Hf3In3Al2 (space group P-62m)
functional: vdW-DF3-opt2
volume: 20.5 Å³ per atom